First-principles data

| crystal | case | functional | remark | high-frequency dielectric constant along a | ion-clamped dielectric constant along b | high-frequency dielectric constant along c |
|---|---|---|---|---|---|---|
| rutile TiO2 with 2 Al for Ti and 1 O vacancy in 12 formula units | lowest arrangement found, stress-free, space group Pm, the ideal rutile cell's axes a ≤ b | DFT (PBEsol) | the same calculation in PBEsol on the r2SCAN+rVV10 structure missed its lab check | 6.08 | 6.08 | 7.30 |
| rutile cell of 8 TiO2 formula units in which 2 Sc and 2 Ta occupy Ti sites | lowest arrangement found, stress-free, space group Imma, the ideal rutile cell's axes a ≤ b | DFT-LDA | the same calculation in PBEsol on the r2SCAN+rVV10 structure missed its lab check | 6.11 | 6.11 | 7.07 |
| BaSnO3 in its perovskite form | I4/mcm film in (001) orientation, strained -2% along both in-plane directions, a ≤ b in the pseudocubic basis | DFT (PBEsol) | the same calculation in PBEsol on the r2SCAN+rVV10 structure missed its lab check | 4.84 | 4.84 | 4.92 |
| perovskite (SrTiO3)_4 containing 1 Sr-site La and 1 Ti-site Al | most stable of the configurations considered, (001) layer under +2% equibiaxial strain, sp. gr. P1, a ≤ b (pseudocubic) | DFT-LDA | the same calculation in PBEsol on the r2SCAN+rVV10 structure missed its lab check; for one orientation of the dopants; its symmetry isn't settled | 5.73 | 5.65 | 5.71 |
| rutile TiO2 with 3 Ga for Ti and 3 Ta for Ti in 8 formula units | one quasi-random cell, stress-free, space group Imm2, the ideal rutile cell's axes a ≤ b | DFT-LDA | the same calculation in PBEsol on the r2SCAN+rVV10 structure missed its lab check | 5.49 | 5.49 | 5.95 |
| rutile TiO2 with 2 La for Ti and 1 O vacancy in 8 formula units | lowest arrangement found, (101) film clamped to the lattice of MoO2, space group P1, the ideal rutile cell's axes | DFT (PBEsol) | the same calculation in PBEsol on the r2SCAN+rVV10 structure missed its lab check; the rutile cell is probably only metastable; the rutile cell is partly reconstructed; for one orientation of the dopants | 5.07 | 5.06 | 5.41 |
| SrTiO3 in its perovskite form | (111) film at +0.5% biaxial strain, space group Cc, pseudocubic axes a ≤ b ≤ c | DFT (PBEsol) | the same calculation in PBEsol on the r2SCAN+rVV10 structure missed its lab check; its symmetry isn't settled | 6.02 | 6.09 | 6.09 |
| MgO/BeO superlattice (rock salt, (110) orientation) | cation planes per layer: 2 and 1 alternating, stress: 0, space group: P21/m, axes: pseudocubic, a ≤ b | PBEsol on r2SCAN+rVV10 geometries | this method missed its lab check | 3.12 | 3.12 | 3.14 |
| anatase-phase TiO2 | +3% biaxially strained (101) film, C2/m structure, axes as in the parent anatase cell | PBEsol on r2SCAN+rVV10 geometries | this method missed its lab check | 7.12 | 6.54 | 6.27 |
| anatase TiO2 with 1 Sn for Ti in 8 formula units | (001) film at -2% biaxial strain, space group P-42m, the ideal anatase cell's axes a ≤ b | DFT-LDA | the same calculation in PBEsol on the r2SCAN+rVV10 structure missed its lab check; its symmetry isn't settled | 6.33 | 6.33 | 5.80 |
| NaCl-type MgO with 4 Be substituted for Mg per 16 formula units | single SQS, (001) film under -2% biaxial strain, space group P1, pseudocubic axes a ≤ b | DFT (PBEsol) | the same calculation in PBEsol on the r2SCAN+rVV10 structure missed its lab check | 3.17 | 3.18 | 3.21 |
| (110)-oriented TiO2/SiO2 superlattice in the rutile structure | 1 and 1 cation planes in turn, stress-free, space group Pmm2, the ideal rutile cell's axes a ≤ b | PBEsol on r2SCAN+rVV10 geometries | this method missed its lab check | 5.39 | 5.39 | 6.28 |
| perovskite (SrTiO3)_8 containing 1 Ti-site Ga and 1 O-site F | most stable of the arrangements considered, mechanically free, symmetry Pm, pseudocubic a, b, c from shortest to longest | PBEsol on r2SCAN+rVV10 geometries | this method missed its lab check; its symmetry isn't settled | 5.85 | 5.87 | 5.58 |
| perovskite SrHfO3 with 1 Sr for Hf and 1 O vacancy in 8 formula units | lowest arrangement found, stress-free, space group P1, pseudocubic axes a ≤ b ≤ c | DFT (PBEsol) | the same calculation in PBEsol on the r2SCAN+rVV10 structure missed its lab check | 4.32 | 4.30 | 4.28 |
| rutile TiO2 with 2 Ti replaced by Al and 1 oxygen vacancy in a supercell of 24 formula units | lowest-energy configuration found, relaxed to zero stress, space group Cm, parent rutile axes with a ≤ b | DFT (PBEsol) | the same calculation in PBEsol on the r2SCAN+rVV10 structure missed its lab check | 6.51 | 6.51 | 7.96 |
| KNbO3 in its perovskite form | +1% biaxial strain in the (001) film plane, Amm2 symmetry, axes of the pseudocubic cell with a ≤ b | DFT-LDA | the same calculation in PBEsol on the r2SCAN+rVV10 structure missed its lab check | 5.46 | 5.46 | 6.03 |
| anatase TiO2 supercell of 16 formula units with 2 Ti replaced by Gd and 1 O vacancy | energetically preferred among sampled configurations, mechanically free, P1 structure, axes a ≤ b of the anatase parent cell | PBEsol on r2SCAN+rVV10 geometries | this method missed its lab check; the anatase cell is probably only metastable | 5.83 | 6.07 | 5.51 |
| (110)-oriented TiO2/HfO2 superlattice in the rutile structure | fully relaxed P-1 cell, repeat of 2 + 2 cation layers, referred to ideal rutile axes, a no longer than b | DFT (PBEsol) | the same calculation in PBEsol on the r2SCAN+rVV10 structure missed its lab check | 5.33 | 5.29 | 6.26 |
| Ca-substituted perovskite SrTiO3 (4 Ca on Sr sites per 8 formula units) | (001)-oriented film, +1% biaxial epitaxial strain, one SQS supercell, Pm symmetry, apc ≤ bpc | DFT-LDA | the same calculation in PBEsol on the r2SCAN+rVV10 structure missed its lab check; for one orientation of the dopants | 5.63 | 5.97 | 6.11 |
| (100)-oriented TiO2/GeO2 superlattice in the rutile structure | 2 and 1 cation planes in turn, stress-free, space group Pnnm, the ideal rutile cell's axes | DFT (PBEsol) | the same calculation in PBEsol on the r2SCAN+rVV10 structure missed its lab check | 5.91 | 5.92 | 7.50 |
| perovskite SrTiO3 with 1 Ba for Sr in 4 formula units | (001) film at +2% biaxial strain, space group Pm, pseudocubic axes a ≤ b | DFT-LDA | the same calculation in PBEsol on the r2SCAN+rVV10 structure missed its lab check; functionals give different space groups; for one orientation of the dopants | 5.80 | 5.80 | 6.22 |
| anatase TiO2 supercell of 8 formula units with 2 Ti replaced by Y and 1 O vacancy | energetically preferred among sampled configurations, mechanically free, P1 structure, axes a ≤ b of the anatase parent cell | PBEsol on r2SCAN+rVV10 geometries | this method missed its lab check; the anatase cell is probably only metastable; the anatase cell is partly reconstructed | 5.27 | 5.09 | 5.29 |
| rock-salt MgO | (001) film clamped to the lattice of NbN, space group I4/mmm, pseudocubic axes a ≤ b | DFT-LDA | the same calculation in PBEsol on the r2SCAN+rVV10 structure missed its lab check | 3.25 | 3.25 | 3.07 |
| TiO2 in the rutile structure with La on 4 of the Ti sites and vacancies on 2 of the O sites in 8 formula units | lowest arrangement found, stress-free, space group Cc, the ideal rutile cell's axes a ≤ b | DFT-LDA | the same calculation in PBEsol on the r2SCAN+rVV10 structure missed its lab check; the rutile cell is probably only metastable; the rutile cell is partly reconstructed | 4.97 | 4.97 | 5.24 |